Simulation summary

[DFT-r2SCAN] Au₂In in Cmc2₁: CIELAB lightness L* = 91, CIELAB a* = 0.00, colour coordinate b* = 2, C* (CIELAB color) = 2
[DFT-r2SCAN] Ti4PN2S in P-6m2: CIELAB lightness L* = 78, CIELAB a* = 2, colour coordinate b* = 1, C* (CIELAB color) = 2
[DFT-r2SCAN] La₂IrAu₃Al₄ in P-4m2: CIELAB lightness L* = 76, CIELAB a* = 0.00, colour coordinate b* = -1, C* (CIELAB color) = 1
[DFT-r2SCAN] La₃Ir₂Si₄ in C2/m: CIELAB lightness L* = 71, CIELAB a* = 2, colour coordinate b* = -3, C* (CIELAB color) = 4
[DFT-r2SCAN] CaCuAg in P-6m2: CIELAB lightness L* = 86, CIELAB a* = -5, colour coordinate b* = 11, C* (CIELAB color) = 12
[DFT-r2SCAN] BaGa₂Sn in Pnma: CIELAB lightness L* = 80, CIELAB a* = 2, colour coordinate b* = 0.00, C* (CIELAB color) = 2
[r2SCAN+rVV10] BaSrZn₃ in Cmcm: CIELAB lightness L* = 86, CIELAB a* = -1, colour coordinate b* = 9, C* (CIELAB color) = 10
[DFT-r2SCAN] CaCu₁₀Ag in Pmmm: CIELAB lightness L* = 84, CIELAB a* = 0.00, colour coordinate b* = 6, C* (CIELAB color) = 6